Calculated properties

crystal & space group & functional & Δ$_{SO}$ (r2SCAN+SOC) [eV] & r²SCAN spin-splitting energy ΔE at the VBM [meV] & r²SCAN linear spin-splitting constant α$_{VBM}$ [eV Å] & Rashba contribution to the spin texture at the valence band edge (r2SCAN) [%] & r2SCAN spin splitting at the conduction band minimum [meV] \\
\hline
tetragonal CdAl$_2$GeAs$_4$ & I$\bar{4}$2m & r2SCAN with spin-orbit coupling & 0.300 & 0.000 & 0.01 & 0.00 & 0.000 \\